* bixbyite In2O3, interstitial Mg, charge +2: HSE06 hybrid DFT distance from Mg to In (the 2nd to 4th nearest In) 2.66 Å, stretching force constant between Mg and In (the 2nd to 4th nearest In) 5.8 eV/Å²